short-circuited Rh(001)/wurtzite AlN(0001)/Rh(001) capacitor, thickness = 8 cation planes, misfit strain applied to the fcc Rh electrodes, abrupt interfaces and a single domain assumed
functional: TASK on r2SCAN+rVV10 geometries
remark: the same calculation in HSE06 missed its lab check
electron barrier (interface that the polarization points away from): 4.17 eV
electron barrier (interface that the polarization points toward): 4.10 eV
hole barrier (interface that the polarization points away from): 1.84 eV
hole barrier (interface that the polarization points toward): 1.92 eV

gaseous ZnF, name: zinc monofluoride
functional: ωB97M-V//ωB97X-D3(BJ)
remark: not checked against measurements
vertical ionization energy: 9.48 eV
adiabatic ionization energy: 9.38 eV
vertical electron affinity: 1.84 eV
adiabatic electron affinity: 1.97 eV
anion vertical detachment energy: 2.15 eV

gallium(III) arsenide, As-site C
functional: DFT-r2SCAN
distance from the C atom to its nearest neighbour, Ga (charge -1): 2.06 Å
displacement of the C atom from the lattice site (charge -1): 0.01 Å

monoclinic hafnia, complex formed by O-site N and Hf-site Y, charge +4, at a 3-fold site of O, C1 symmetry, local vibrational mode: the 3rd highest of 3
functional: DFT-r2SCAN
remark: its lab check passed, but had no case like this
isotope shift of the harmonic wavenumber (¹⁵N in place of ¹⁴N at the defect's N): -4.1 cm-1

rutile TiO2 with 1 Sc for Ti and 1 V for Ti in 8 formula units, lowest arrangement found, stress-free, space group P1, the ideal rutile cell's axes a ≤ b, single domain at 0 K and fixed strain
functional: DFT-PBEsol
remark: the same calculation in r2SCAN+rVV10 missed its lab check; the cell is polar, so this may be a frozen ferroelectric's response; undoped rutile TiO2 comes out much too soft
mean static permittivity: 66.4
static permittivity along a: 57.6
static permittivity along b: 61.2
static permittivity along c: 80.4

gas-phase reaction Zr(iPr)4 → ZrH(iPr)3 + propene
functional: ωB97M-V//PBE0-D3(BJ)
remark: not checked against measurements
reaction enthalpy at 298 K: 99.0 kJ/mol
Gibbs energy of reaction at 298 K and 1 bar: 57 kJ/mol
Gibbs energy of reaction at 500 K and 1 bar: 24 kJ/mol
Gibbs energy of reaction at 700 K and 1 bar: -9 kJ/mol

polar orthorhombic (Pca21) Hf0.5Zr0.5O2 with La on 12.5% of the cation sites, Si on 6.25% of the cation sites and compensating vacancies on 3.12% of the O sites, stress-free, one quasi-random Hf13Zr13La4Si2O62 cell, single domain, axis 1 the long one and 3 along the polarization as counted from fluorite
functional: r2SCAN+rVV10
remark: not checked against measurements
piezoelectric constant e31: -0.59 C/m²
piezoelectric constant e32: -0.99 C/m²
piezoelectric constant e15: -0.02 C/m²
piezoelectric constant e24: 0.45 C/m²

originally adsorbate-free (111) facet of bixbyite In2O3 after an uptake of 5.1 HF per nm², cell area 1.78 nm²
functional: r2SCAN+rVV10
remark: a rebuilt layer, which a real surface needn't reach; from a provisional projection
mean ICOHP of the intact back bonds to In before the modification (lifted surface O bonded to 1 H of the added atoms): -4.77 eV
mean ICOHP of the intact back bonds to In after the modification (lifted surface O bonded to 1 H of the added atoms): -3.59 eV

step with initial state cyclo[C(C(C)(CH2))CCHC(CH3)(O)CHCH]* and final state cyclo[C(C(C)(CH2))CCC(CH3)(O)CHCH]* + H* on Ru (10-11)
functional: optB88-vdW//rev-vdW-DF2
remark: the same calculation in rev-vdW-DF2 missed its lab check
activation barrier from the adsorbed reactant: 0.63 eV

amorphous 1:1:2 indium-gallium-zinc oxide, O atom (bonded to 4 In; 2.77 Å from the defect) at an O vacancy holding one H (charge +1; as H on metal; the missing O was bonded to 2 In and 2 Zn; nearest metals Zn at 1.8 Å, In at 2.1 Å, In at 2.3 Å, Zn at 2.5 Å and In at 3.1 Å)
functional: DFT-r2SCAN
remark: such values missed their lab check; a learned potential made the glass
quadrupole coupling C_Q of ¹⁷O: 4.55 MHz
field-gradient asymmetry η: 0.73

an isolated pair of neutral Ge and As atoms, lowest electronic state found, relative to the separate atoms
functional: scalar-relativistic MP2
remark: not checked against measurements
interaction energy (1.3 Å apart): 26.22 eV
interaction energy (1.4 Å apart): 15.60 eV
interaction energy (1.5 Å apart): 8.548 eV
interaction energy (1.6 Å apart): 3.898 eV
interaction energy (1.8 Å apart): -0.968 eV
interaction energy (2 Å apart): -2.592 eV

amorphous 1:1:4 indium-gallium-zinc oxide, O atom (bonded to 1 Ga and 2 Zn; 2.98 Å from the defect) at an O vacancy (charge +2; the missing O was bonded to 1 Ga and 3 Zn; nearest metals Zn at 1.8 Å, Zn at 2.3 Å, Zn at 2.3 Å, Ga at 2.3 Å and Ga at 3.2 Å)
functional: LAK on r2SCAN geometries
remark: such values missed their lab check; a learned potential made the glass; includes a lasting rearrangement of the glass
quadrupole coupling C_Q of ¹⁷O: 3.96 MHz

(Mg, Ti)-codoped w-GaN with Mg on 12.5% and Ti on 12.5% of cation sites, zero stress, single Ga36Mg6Ti6N48 SQS, monodomain state
functional: DFT (LDA)
remark: the same calculation in r2SCAN+rVV10 missed its lab check
piezoelectric constant d33: 5.6 pm/V
piezoelectric constant d31: -2.5 pm/V
piezoelectric constant d15: -3.2 pm/V
piezoelectric constant d33,f of a clamped film (along c): 3.81 pm/V

amorphous Ga-Zn oxide (Ga:Zn = 5:1), O atom (bonded to 2 Ga and 1 Zn; 3.73 Å from the defect) at an O vacancy holding one H (charge +1; as H on metal; the missing O was bonded to 2 Ga and 2 Zn; nearest metals Ga at 1.9 Å, Zn at 2.0 Å, Zn at 2.3 Å, Ga at 2.4 Å and Ga at 3.2 Å)
functional: HSE06 on r2SCAN geometries
remark: such values missed their lab check; a learned potential made the glass
quadrupole coupling C_Q of ¹⁷O: 6.03 MHz

single Ru adatom on Ta(110) with Sb in a quarter of its top layer
functional: r2SCAN+rVV10
remark: probably depends on the cell's size; the added element's arrangement is assumed
energy change on exchange with a surface atom: -1.639 eV

methylated amorphous SiO2 (a model of SiOCH), with 2.8 Si-CH3 and 1.4 OH per nm², reaction Ru(C6H6)(chd) → Ru(C6H6)* + chd (with further changes of bonds; Ru(C6H6)(chd) = (benzene)(1,3-cyclohexadiene)ruthenium), 1.45 nm² cell, gas at 10 Pa
functional: transition-state theory on rev-vdW-DF2//r2SCAN+rVV10
remark: this method missed its lab check on sticking probabilities; a lower path may exist; one patch of a glass that a learned potential made; other bonds change too; the adsorbed product is no minimum; the slab may have a lower form; with estimated vibrations
log10 of the net rate per site in s⁻¹, ignoring competing reactions (150 °C): -18.6
log10 of the net rate per site in s⁻¹, ignoring competing reactions (250 °C): -15.5
log10 of the net rate per site in s⁻¹, ignoring competing reactions (350 °C): -13.4
log10 of the net rate per site in s⁻¹, ignoring competing reactions (450 °C): -11.9

T-phase (P42/nmc) ZrO2 (110) film with 2 layers of metal ions and vacuum on both sides, H2O adsorbed on both surfaces at 2 per 26 Å² each, indexed to lattice parameters 3.6, 3.6 and 5.2 Å
functional: r2SCAN on r2SCAN+rVV10 geometries
remark: the same calculation in r2SCAN+rVV10 missed its lab check
surface energy (mean of both faces, relative to the crystal and free H2O at 0 K): -0.24 J/m²

amorphous phase of Zr2Al2O7, reaction Al-O + NH3 → Al-NH2 + H-O of one molecule with one Al-O bond, at a representative 1.85 Å Al–O bond, with the attacked Al coordinated by 6 O, and the leaving O by 2 Al and 1 Zr at 111° and 114° to that bond
functional: rev-vdW-DF2 on r2SCAN+rVV10 geometries
remark: not checked against measurements; a learned potential made the glass; other bonds change too; the search is unsure in glasses with a metal
energy of the molecule beside the bond before it reacts (relative to the free gas and the empty glass): 2.42 eV

amorphous oxide of Ga and Zn in the atomic ratio 1:2, Zn atom (neighbours O at 1.92, 1.95, 2.04 and 2.10 Å; nearest metal Zn at 2.86 Å; 4.84 Å from the defect) at an O vacancy (charge +1; the missing O was bonded to 1 Ga and 2 Zn; nearest metals Zn at 1.6 Å, Ga at 1.8 Å, Zn at 2.4 Å, Ga at 3.2 Å and Zn at 3.4 Å)
functional: HSE06 on r2SCAN geometries
remark: a learned potential made the glass; this form is never the stable one in HSE06
net s spin on the atom (in its PAW sphere): 0.001 electrons
net p spin on the atom (in its PAW sphere): 0.002 electrons
net d spin on the atom (in its PAW sphere): 0.002 electrons

the gas-phase dissociative electron attachment e⁻ + InH(NEtMe) → In(NEtMe) + H⁻
functional: CCSD(T)//ωB97X-D3(BJ)
remark: not checked against measurements
thermochemical threshold energy at 0 K: 0.30 eV

free-standing TiO2 in the rutile structure (P42/mnm, (101) slab, thickness = 6 cation layers), 2×1 cell, with 1 × (O replaced by 2 F) on each face per 50 Å² cell
functional: r2SCAN+rVV10
remark: not checked against measurements
spacing between cation layers 1 and 2 (counted from the surface, mean of both faces): 2.399 Å
spacing between cation layers 2 and 3 (counted from the surface, mean of both faces): 2.542 Å
spacing between cation layers 3 and 4 (counted from the surface, mean of both faces): 2.441 Å

bare Al(110) following oxygen adsorption, 1.1 × 10¹⁴ cm⁻² O added, reaction O(g) → O(surface), cell area 0.90 nm²
functional: rev-vdW-DF2//r2SCAN+rVV10
remark: r2SCAN+rVV10 missed its lab check
mean reaction energy (from zero up to this coverage): -7.17 eV

aqueous conversion of [Pb(C2H4NO2)(H2O)3]⁺ (roughly square pyramidal, singlet, ligand bound by 1 amine N and 1 carboxyl O) to [Pb(C2H4NO2)(H2O)]⁺ (trigonal pyramidal, singlet, ligand bound by 1 amine N and 1 carboxyl O), balanced by liquid water; ligand, in any protonation state: glycinate
functional: ωB97M-V/SMD//B3LYP-D4 with no outer waters
remark: not checked against measurements
standard Gibbs energy change at 25 °C: -8.6 kJ/mol

gas-phase reaction B(SH)⁻ → B + SH⁻
functional: ωB97M-V//ωB97X-D3(BJ)
remark: not checked against measurements
dissociation energy at 0 K: 2.29 eV